Computed values

Within LAK on r2SCAN geometries, an O atom (bonded to 1 Ga and 2 Zn; 3.09 Å from the defect) at an O vacancy holding one H (charge -1; as H on metal; the missing O was bonded to 2 Ga and 1 Zn; nearest metals Ga at 1.4 Å, Ga at 1.8 Å, Zn at 2.8 Å, Ga at 3.2 Å and Ga at 3.3 Å) in amorphous Ga-Zn oxide (Ga:Zn = 5:1) (remark: such values missed their lab check; a learned potential made the glass; metals trap two of the electrons) is found to have a quadrupole coupling C_Q of ¹⁷O of 4.90 MHz.
Within r2SCAN meta-GGA, an O atom (bonded to 2 In and 2 Zn; 3.24 Å from the defect) at an O vacancy (charge +2; the missing O was bonded to 3 In and 1 Zn; nearest metals Zn at 2.4 Å, In at 2.4 Å, In at 2.5 Å, In at 2.7 Å and In at 2.9 Å) in amorphous oxide with a metal composition of In:Ga:Zn = 1:3:6 (remark: not checked against measurements; a learned potential made the glass; includes a lasting rearrangement of the glass; without the cell's charged background, about 0.2 eV higher per unit of positive charge; with the core hole its sign may differ) is found to have an initial-state O 1s binding-energy shift (relative to its element's mean in the defect-free film) of -0.21 eV and an initial-state O 1s binding-energy shift (relative to the same atom without the defect) of 0.32 eV.
Within r2SCAN meta-GGA, the Cl_i–Se_Si complex in diamond cubic Si (lowest-energy configuration for each charge state) is found to have a relaxation volume (charge 0) of 22.2 Å³, a slope of the formation energy with tensile biaxial strain in the (001) plane (charge 0, minimum over orientations) of -190 meV/%, a slope of the formation energy with tensile biaxial strain in the (001) plane (charge 0, maximum over orientations) of -160 meV/%, a slope of the formation energy with tensile strain under uniaxial stress along [110] (charge 0, minimum over orientations) of -193 meV/% and a slope of the formation energy with tensile strain under uniaxial stress along [110] (charge 0, maximum over orientations) of 14 meV/%.
Within r2SCAN+rVV10 on r2SCAN geometries, cleavage fracture on (0001) planes in Re (#194) (split where the atomic layer spacing is 2.23 Å) (remark: not checked against measurements; in r2SCAN the structure is unstable, or nearly so, even before it's strained; may depend on the slab's thickness) is found to have a relaxed work of separation (both faces together, in the 1×1 cell) of 6.42 J/m².
Within HSE06 hybrid DFT, La on Hf's site next to a vacancy of O in HfSiO4 (I41/amd) (charge 0, spin 1/2, about Cs symmetry, nucleus: O with 1 Si at 1.61 Å, 1 Hf at 2.16 Å and 1 La at 2.31 Å, 5.65 Å from the atom with the most spin) (remark: this charge is never the stable one) is found to have a net p spin on the atom (in its PAW sphere) of 0.004 electrons.
Al(N(CH3)2)2I adsorbed on Al/Cu-terminated η2-CuAl(001) (axes b < c < a) was studied in optB88-vdW//rev-vdW-DF2 (remark: the same calculation in rev-vdW-DF2 missed its lab check), where its adsorption energy (negative if bound) equals -3.44 eV and its formation energy (against Al(s), CH4(g), NH3(g), HI(g) and H2(g)) equals -1.45 eV.
a freestanding ZrO2 membrane with (010) faces and 6 cation layers, derived from the antipolar orthorhombic Pbca polymorph (indexed with a = 10.1 Å, b = 5.3 Å, c = 5.1 Å, coverage of 2 H2O per 51 Å² on each surface) was studied in PBEsol on r2SCAN+rVV10 geometries (remark: the same calculation in r2SCAN+rVV10 missed its lab check; the bare film is only metastable), where its energy change from the bare film (per H2O taken up, negative if favorable) equals -1.935 eV.
Sc substituting for Hf in a stack of monoclinic HfO2(010) sandwiched between Mo(110) electrodes with 5.6 extra O atoms/nm² (interface #1, 3.2 Å from the electrode's outermost atomic layer, in the monoclinic phase of HfO2, CN = 7 (O), 9.4×10¹³/cm²) was studied in r2SCAN meta-GGA (remark: one site in one model), where its number of Bader electrons that the electrode gains from the defect equals -0.37, its length of the Sc atom's shortest bond, to O equals 2.050 Å and its Bader charge of the Sc atom equals 2.12 e.
atomic Cl coadsorbed with a pre-existing Mo adlayer (17.7 atoms nm⁻²) on Si-terminated Mo3Si(110) (lateral cell area: 1.35 nm²) was studied in optB88-vdW//rev-vdW-DF2 (remark: the same calculation in rev-vdW-DF2 missed its lab check on clean surfaces), where its adsorption energy (negative if bound) equals -5.15 eV and its change in adsorption energy from the clean surface (positive if weaker) equals -1.84 eV.
a Si vacancy with added H near the interface of SiO2 on Si0.75Ge0.25(001) strained to Si (3.5 Å into the Si0.75Ge0.25 from interface 1) was studied in r2SCAN meta-GGA (remark: one site in one model; the defect moves or rebonds away from this site; this method missed its lab check), where its Si-H bond length (charge state -1) equals 1.503 Å, its harmonic Si-H stretch wavenumber (charge state -1) equals 2028 cm-1, its anharmonic Si-H stretch wavenumber (charge state -1) equals 1934 cm-1, its harmonic Si-D stretch wavenumber (charge state -1) equals 1459 cm-1 and its anharmonic Si-D stretch wavenumber (charge state -1) equals 1411 cm-1.
Within r2SCAN meta-GGA, P-4m2 GaAlAs2 with 6.8×10²⁰ S atoms/cm³ occupying 3.12% of the As positions (ordered-alloy model without spin-orbit coupling, periodic arrangement of neutral dopant atoms, undoped bulk r2SCAN cell dimensions) (remark: not checked against measurements) is found to have a dopant scattering potential for electrons (rms matrix element times cell volume, between states 1.11 Å⁻¹ apart and 0.00 eV from the band edge) of 93 eV Å³.
Within HSE06-D3(BJ) on r2SCAN+rVV10 geometries, an antiparallel bilayer of H-WTe2 on SnS2 in AbC BaB stacking (site letters run upward, cations lowercase and anions uppercase, layers constrained to equal in-plane lattice constants) (remark: not checked against measurements; rough, as the gap is nearly or fully closed) is found to have an electrostatic potential step (vacuum above minus below) of -30.1 mV.